Task: estimate the DFT (r2SCAN) result for tetragonal Mg₁₂InSn₃ intermetallic in P4/mmm.
Answer: shear modulus 26.7 GPa, Young's modulus 67.4 GPa, Poisson ratio 0.26, density 3.58 g/cm³, hydrostatic bulk modulus 47.4 GPa and universal anisotropy index 0.06

Task: estimate the DFT (r2SCAN) result for tetragonal Y₂ScGe₂ (yttrium scandium germanide) in P4/mbm.
Answer: interband ε2 (3 eV) 12 and interband ε2 (5 eV) 11

Q: What does DFT (r2SCAN) give for monoclinic ScZr₂TaC₄ (scandium zirconium tantalum carbide) in P2/m?
A: The states at Fermi level with spin-orbit coupling is 0.14 per eV per atom and the cohesive energy with spin-orbit coupling is 7.53 eV/atom.

Q: What does r2SCAN shifted to the HSE06 gap give for Al2GeO5 in Cmcm?
A: The refractive index at 589 nm (along a) is 1.74, the refractive index at 589 nm (along b) is 1.74 and the refractive index at 589 nm (along c) is 1.79.

Q: What does DFT (r2SCAN) give for tetragonal LaCeCu₂O₂Se₂ in P4mm?
A: The magnetic moment is 0.12 μB per atom.

Q: What does r2SCAN+rVV10 give for orthorhombic SrGdCuSe₃ (strontium gadolinium copper selenide) in Pnma?
A: The hole mass (along b) is 0.50 m_e, the hole mass (along a) is 1.4 m_e and the hole mass (along c) is 2.1 m_e.

Task: estimate the DFT (r2SCAN) result for Y6Mg23Sn in Fm-3m.
Answer: mean Bader basin volume (Y) 21.6 Å³, mean Bader basin volume (Mg) 24.6 Å³ and mean Bader basin volume (Sn) 44.4 Å³

Task: estimate the DFT (r2SCAN) result for monoclinic Co₂RhTe₆ (cobalt rhodium telluride) in C2/m.
Answer: plasma frequency 2.21 eV, rms Fermi velocity 4.16 ×10⁵ m/s, resistivity times mean free path 46.6 ×10⁻¹⁶ Ω m², lowest plasma frequency 1.04 eV, highest plasma frequency 2.81 eV and resistivity times mean free path along best axis 31.8 ×10⁻¹⁶ Ω m²

Q: What does r2SCAN+rVV10 give for monoclinic KBiCuCl₆ (potassium bismuth copper chloride) in C2?
A: The hole mass (at 10° from [10−1]) is 3.4 m_e, the hole mass (at 13° from [101]) is 14 m_e and the hole mass (along b) is 28 m_e.

Task: estimate the DFT (r2SCAN) result for tetragonal ScZn₂In intermetallic in P4/mmm.
Answer: electrons per atom (filled shells, In 5p) 3.0 and band centre from the Fermi level (filled shells, In 5p) -2.88 eV

Task: estimate the DFT (r2SCAN) result for orthorhombic YNiB₄ (yttrium nickel boride) in Cmmm.
Answer: nearest neighbours (B–B) 1.70 Å, nearest neighbours (Ni–B) 2.22 Å and nearest neighbours (Y–B) 2.59 Å

Task: estimate the r2SCAN+U result for hexagonal Mn₃CrO₈ (manganese chromium oxide) in P6₃mc.
Answer: energy above hull 63 meV/atom and density 4.71 g/cm³